Computed values

| crystal | space group | system | lab value | functional | result |
|---|---|---|---|---|---|
| NaCa2Cu3Sb3 | Pnma | - | - | r2SCAN meta-GGA | D_calc 5.58 g/cm3; energy relative to competing phases 32 meV atom⁻¹; E_coh per atom 3.33 eV per atom; total density of states (TDOS) at E_F 0.31 per eV per atom |
| BrSnTeTl | #25 | - | - | r2SCAN meta-GGA | D_calc 6.07 g/cm3; energy relative to competing phases 95 meV atom⁻¹; E_coh per atom 2.75 eV per atom; total density of states (TDOS) at E_F 0.01 per eV per atom |
| Hg2SnCl6 | C2/m | - | - | r2SCAN meta-GGA | D_calc 4.43 g/cm3; energy relative to competing phases 33 meV atom⁻¹; E_coh per atom 2.24 eV per atom |
| picotpaulite (Fe2S3Tl) | - | spin polarisation off | Fe2S3Tl (picotpaulite): density 5.2 g/cm³ (calculated from X-ray cell) | r²SCAN+rVV10 | D_calc 5.88 g/cm3; E_coh per atom 3.89 eV per atom; total density of states (TDOS) at E_F 0.477 per eV per atom |
| Mo3S4Se2 | #63 | - | - | r²SCAN+rVV10 | D_calc 5.58 g/cm3; energy relative to competing phases 0 meV atom⁻¹; E_coh per atom 4.88 eV per atom |
| CaSi4Y | #191 | - | - | r2SCAN meta-GGA | D_calc 3.40 g/cm3; E_coh per atom 4.59 eV per atom; total density of states (TDOS) at E_F 0.44 per eV per atom |
| CaNaP | #62 | - | - | GGA-PBEsol | D_calc 2.16 g/cm3 |
| Sr2PdC3 | P3m1 | - | - | r2SCAN meta-GGA | D_calc 4.18 g/cm3; E_coh per atom 5.33 eV per atom; total density of states (TDOS) at E_F 0.284 per eV per atom |
| ClF6I2Ta | #15 | - | - | r2SCAN meta-GGA | D_calc 4.12 g/cm3; energy relative to competing phases 75 meV atom⁻¹; E_coh per atom 3.93 eV per atom |
| Cl6Cs2CuH | #136 | - | - | r²SCAN+rVV10 | D_calc 3.40 g/cm3; energy relative to competing phases 11 meV atom⁻¹; E_coh per atom 2.97 eV per atom |
| AlO8TlV2 | #12 | - | - | r2SCAN meta-GGA | D_calc 5.07 g/cm3; energy relative to competing phases -1 meV atom⁻¹; E_coh per atom 5.48 eV per atom |
| ordered Na0.5Li2.5As | #166 | - | - | r2SCAN meta-GGA | D_calc 2.81 g/cm3; energy relative to competing phases 30 meV atom⁻¹; E_coh per atom 2.59 eV per atom |
| YCuZnP2 | P3m1 | - | - | r2SCAN meta-GGA | D_calc 5.25 g/cm3; energy relative to competing phases -30 meV atom⁻¹; E_coh per atom 4.17 eV per atom |
| CsTaTe3 | #194 | - | - | r²SCAN+rVV10 | D_calc 6.50 g/cm3; E_coh per atom 4.07 eV per atom; total density of states (TDOS) at E_F 0.36 per eV per atom |
| Ca2MgP2 | #36 | - | - | r²SCAN+rVV10 | D_calc 2.37 g/cm3; E_coh per atom 3.92 eV per atom |
| Cu2ZnGa | Pnma | - | - | r2SCAN meta-GGA | D_calc 8.50 g/cm3; E_coh per atom 3.12 eV per atom; total density of states (TDOS) at E_F 0.228 per eV per atom |